Calculated properties

crystal  system  functional  remark  result
α-cristobalite SiO2(101) slab terminated by 4.9 single Si–OH groups per nm² of surface  etch step (*O)SiF3 + HCl(g) + NH3(g) → *OH + NH3(g) + SiClF3(g) (HCl breaking the last Si-O back bond, with NH3 as the proton's relay; once the site has reacted with 2 HF), 1.63 nm² cell  r2SCAN+rVV10  not checked against measurements; a proton is already shared or passed in the adsorbed state  co-adsorption energy of both molecules before reaction (negative if bound) -2.05 eV
β-Si3N4(0001) with 6.0 Si-H and 6.0 NH per nm²  etch step (*N)2(*NH)SiH + HF(g) + H2O(g) → (*N)(*NH)SiHF + *NH + H2O(g) (HF breaking the Si-N back bond (to *N), with H2O as the proton's relay), 1.50 nm² cell  rev-vdW-DF2//r2SCAN+rVV10  not checked against measurements  co-adsorption energy of both molecules before reaction (negative if bound) -0.93 eV; reaction energy (from the separated reactants to the separated products) 0.08 eV; reaction energy (from the separated reactants to the separated products, at the best site found) -0.39 eV; reaction energy (from the separated reactants to the adsorbed products, before desorption) -0.20 eV
Si0.5Ge0.5(100) with each Si–Ge dimer capped by OH at Si and H at Ge, alternating sides along the row  etch step (*GeH)(*Si)2Si(OH) + HF(g) + H2O(g) → (*GeH)(*Si)2SiF + H2O(g) + H2O(g) (HF replacing OH, with H2O as the proton's relay), at the Si that starts bonded to O at 1.66, Si at 2.35, Si at 2.36 and Ge at 2.47 Å, whose 1.66 Å bond breaks, 1.22 nm² cell  r2SCAN+rVV10  not checked against measurements; one random arrangement of the alloy  co-adsorption energy of both molecules before reaction (negative if bound) -1.39 eV; reaction energy (from the separated reactants to the separated products) -0.39 eV; reaction energy (from the separated reactants to the adsorbed products, before desorption) -1.32 eV; desorption energy of both gaseous products 0.93 eV
silicon (100)-(2×1) with a single hydrogen on each dimer atom  etch step (*Ge)(*Si)(*SiH)SiF + HF(g) + H2O(g) → (*Ge)(*Si)SiF2 + *SiH2 + H2O(g) (HF breaking the Si-Si dimer bond, with H2O as the proton's relay; Ge in place of one of the site's Si neighbours), 1.18 nm² cell  ωB97M-V//r2SCAN+rVV10  not checked against measurements  co-adsorption energy of both molecules before reaction (negative if bound) -0.86 eV